DFT results

Formula  Space group  System  Functional  Average electron effective mass [m0]
LaYLu₂O₆  Pm  under uniaxial strain of +2% in the [100] direction  revPBE  0.61